According to r²SCAN with HSE06 band edges, a V_O center in α-tellurium dioxide [#92] (optimal growth conditions for forming the defect) (remark: further charges may be stable) has a formation energy with Fermi level at valence band top (charge +2) of -2.64 eV, a formation energy with Fermi level at valence band top (charge +1) of -0.68 eV and a formation energy with Fermi level at valence band top (charge 0) of 1.09 eV. According to DFT (r2SCAN), the (0001) surface of YPd2Ga3 [P6/mmm] (ending in 3 Ga over YPd2 and, on the other side, ending in YPd2 over 3 Ga) has a mean surface energy of 1.68 J/m² and a mean tensile surface stress averaged over directions of 1.9 N/m. According to r²SCAN+rVV10 with HSE06 band edges, a C_Sb center in BaAgSb [#194] (optimal growth conditions for forming the defect) has a formation energy with Fermi level in mid gap of 3.58 eV. According to r²SCAN+U, a randomly substituted solid solution of CaFe0.5Mo0.5O3 [#62] has a mean sizes of spin moments in atomic spheres (Fe) of 3.87 μB and a mean sizes of spin moments in atomic spheres (Mo) of 0.47 μB. At the hybrid DFT (HSE06) level, Cu_i-Zn_Si in silicon (remark: another spin is within 0.1 eV) shows a net spin moment (charge +1) of 2 μB. At the DFT (r2SCAN) level, the (110) facet of defect zincblende Si3P4 (top layer P, then 2 Si, from the bulk band edges) shows an electron affinity of 4.58 eV. According to hybrid DFT (HSE06), the (110) surface of LaNb3O9 [C2/m] (ending in 2 O (out of NbO2) over Nb (out of NbO2) and O, from the bulk band edges) has an electron affinity of 5.97 eV. At the DFT (r2SCAN) level, the (010) facet of Y3Co2 [#58] (top layer Co, then Y) shows a tensile surface stress averaged over directions of 0.4 N/m. According to DFT (r2SCAN), the (10-1) facet of Cu4Ga3AlSe8 [#1] (top layer Cu2Ga2Se4, then Cu2GaAlSe4 and, on the other side, top layer Cu2GaAlSe4, then Cu2Ga2Se4) has a mean surface energy of 0.44 J/m² and a mean tensile surface stress averaged over directions of 0.6 N/m. At the hybrid DFT (HSE06) level, the (001) facet of LaY3S6 [#11] (top layer S, then YS, from the bulk band edges) shows an electron affinity of 3.66 eV. At the DFT (r2SCAN) level, the (10-2) facet of AgNi(SO4)2 [#2] (top layer O, then O) shows an outer atoms move out from slab middle (O) of -0.06 Å. At the r²SCAN+rVV10 level, Nb2CBi2 [#166] shows a formation energy of -0.34 eV/atom. According to r²SCAN with HSE06 band edges, an Al_Ge center in yavapaiite-type BaGe(PO4)2 (remark: further charges may be stable) has a unpaired electrons (charge 0) of 1 and a unpaired electrons (charge -1) of 0.00. At the hybrid DFT (HSE06) level, Nb_Sn-Al_Sn in tetragonal rutile tin dioxide shows a binding energy (positive if they attract) (Fermi level at the valence band's top) of -0.13 eV, a binding energy (positive if they attract) (Fermi level at mid-gap) of 0.52 eV, a binding energy (positive if they attract) (Fermi level at the conduction band's bottom) of 0.52 eV and a binding energy (positive if they attract) (between neutral defects) of 2.61 eV. According to DFT (r2SCAN), the (10-11) facet of Ni3AuSi6 [#166] (top layer a half layer of Ni, then Si, Si, Si, Ni and Au) has a tensile surface stress averaged over directions of 0.0 N/m. At the DFT (r2SCAN) level, a self-trapped hole in CaPdP2O7 [Imma] (remark: no self-trapped carrier was found) shows a trapping energy of 0.00 eV. At the DFT (r2SCAN) level, a V_Si[0] center in LaScSi [#139] (Si-rich) shows a formation energy of 2.93 eV. According to r²SCAN with HSE06 band edges, Cl on O's site in BaTi4O9 [Pmmn] (site 4e at 0.25 0.6 0.94) (remark: further charges may be stable) has a unpaired electrons (charge +1) of 0.00 and a unpaired electrons (charge 0) of 1. According to r²SCAN+rVV10, the (101) facet of Ge5Te4Se [#12] (top layer Ge5Te4Se, then Ge5Te4Se) has a tensile surface stress averaged over directions of -0.9 N/m. According to r²SCAN+rVV10, TiTaSe4 [#10] has an exfoliation energy of 22.7 meV/Å², an exfoliation energy of 81 meV/atom, a layer states at Fermi level of 0.37 per eV per atom, a layer work function of 5.07 eV and a layer thickness between outermost nuclei of 3.18 Å. At the hybrid DFT (HSE06) level, F on Se's site in Ga2SbSe4 [P4/nnc] shows a transition level above valence band (+1/-1) of 1.66 eV and a transition level below conduction band (+1/-1) of 0.82 eV. At the DD-RSH-CAM level, a V_O center in Ag6Mo10O33 [#2] (Wyckoff 2i, at 0.11 0.67 0.02 in direct coordinates) (remark: further charges may be stable) shows a transition level above valence band (+2/0) of 2.91 eV and a transition level below conduction band (+2/0) of 1.34 eV. At the r²SCAN+rVV10 with HSE06 band edges level, O on P's site in CdSbP [C2] (in the growth that favours it most) shows a formation energy with Fermi level at valence band top (charge +1) of 1.50 eV, a formation energy with Fermi level at valence band top (charge 0) of 2.20 eV and a formation energy with Fermi level at valence band top (charge -1) of 2.95 eV. According to hybrid DFT (HSE06), the (110) facet of ZnFeF4 [#65] (top layer F, then Fe, from the bulk band edges) has an electron affinity of 3.40 eV.